compound & space group & system & theory & result \\
\hline
CuSrGe & No. 187 & Fe_Cu defect, substitution level 1/8 & LDA & spin polarisation of the electronic states near the Fermi level -5.93 %; net spin magnetic moment per cell 2.418 Bohr magnetons; largest atomic spin magnetic moment 2.187 Bohr magnetons \\
ZnLi2GeS4 & No. 7 & Sn_Ge defect, substitution level 1/4 & PBEsol & ΔE_sub 0.04 eV \\